Calculated properties

r2SCAN gives a Zn atom (bonded to 4 O; 2.53 Å from the defect) at interstitial H (charge +1; as a hydroxyl; nearest metals Zn at 2.5 Å, Zn at 2.5 Å, In at 2.6 Å, Zn at 2.7 Å and Ga at 3.1 Å) in amorphous InGaZnO4 (remark: not checked against measurements; a learned potential made the glass; includes a lasting rearrangement of the glass; without the cell's charged background, about 0.2 eV higher per unit of positive charge; with the core hole its sign may differ) an initial-state Zn 1s core-level shift (CLS) from the mean Zn binding energy in the defect-free film of 0.25 eV and a ΔEB(Zn 1s, initial state) with respect to the same site in the defect-free cell of -0.12 eV.